DFT results

We ran Boltzmann equation in the hybrid HSE06 on rhombohedral CrRuB₂O₆ (space group R3̄) (temperature: 300) and found that its mean relative phonon linewidth at 300 K (BTE, HSE06) is 0.56 % and its κ_C/(κ_P + κ_C) at 300 K (phonon BTE, HSE06) is 0.47 %.
When orthorhombic CuO (space group Pbam) (temperature: 300) is calculated with Boltzmann equation in the hybrid HSE06, the mean relative phonon linewidth at 300 K (BTE, HSE06) is 0.94 % and the κ_C/(κ_P + κ_C) at 300 K (phonon BTE, HSE06) is 2.21 %.
We ran Boltzmann equation in the hybrid HSE06 on rhombohedral NiMgO₂ (space group R3̄m) (temperature: 300, grain: 20) and found that its mean relative phonon linewidth at 300 K (BTE, HSE06) is 1.19 % and its κ_C/(κ_P + κ_C) at 300 K (phonon BTE, HSE06) is 1.18 %.
When orthorhombic CuSi₂O₅ (space group Pnma) (temperature: 300) is calculated with Boltzmann equation in the hybrid HSE06, the mean relative phonon linewidth at 300 K (BTE, HSE06) is 3.09 % and the κ_C/(κ_P + κ_C) at 300 K (phonon BTE, HSE06) is 15.53 %.
We ran Boltzmann equation in the hybrid HSE06 on monoclinic WCrO₄ (space group C2/m) (temperature: 300) and found that its mean relative phonon linewidth at 300 K (BTE, HSE06) is 0.76 % and its κ_C/(κ_P + κ_C) at 300 K (phonon BTE, HSE06) is 1.00 %.
We ran Boltzmann equation in the hybrid HSE06 on tetragonal WOF₂ (space group I4/m) (temperature: 300) and found that its mean relative phonon linewidth at 300 K (BTE, HSE06) is 1.89 % and its κ_C/(κ_P + κ_C) at 300 K (phonon BTE, HSE06) is 3.02 %.
When galaxite (Al₂MnO₄) (temperature: 300, grain: 20) is calculated with Boltzmann equation in the hybrid HSE06, the mean relative phonon linewidth at 300 K (BTE, HSE06) is 1.10 % and the κ_C/(κ_P + κ_C) at 300 K (phonon BTE, HSE06) is 3.63 %.
We ran Boltzmann equation in the hybrid HSE06 on cubic NiN₂O₆ (space group Pa3̄) (temperature: 300) and found that its mean relative phonon linewidth at 300 K (BTE, HSE06) is 4.41 % and its κ_C/(κ_P + κ_C) at 300 K (phonon BTE, HSE06) is 22.79 %.
We ran Boltzmann equation in the hybrid HSE06 on cubic Sn₄Cu₃BaO₁₂ (space group Im3̄) (temperature: 300) and found that its mean relative phonon linewidth at 300 K (BTE, HSE06) is 0.92 %.
When MgVO2 (space group P4/mmm) (temperature: 300) is calculated with Boltzmann equation in the hybrid HSE06, the mean relative phonon linewidth at 300 K (BTE, HSE06) is 0.90 % and the κ_C/(κ_P + κ_C) at 300 K (phonon BTE, HSE06) is 0.00 %.
When cubic NiBr₂O₆ (space group Pa3̄) (temperature: 300) is calculated with Boltzmann equation in the hybrid HSE06, the mean relative phonon linewidth at 300 K (BTE, HSE06) is 3.30 % and the κ_C/(κ_P + κ_C) at 300 K (phonon BTE, HSE06) is 20.00 %.
When rhombohedral Ni₅Ba₆O₁₅ (space group R32) (temperature: 300) is calculated with Boltzmann equation in the hybrid HSE06, the mean relative phonon linewidth at 300 K (BTE, HSE06) is 5.47 % and the κ_C/(κ_P + κ_C) at 300 K (phonon BTE, HSE06) is 23.10 %.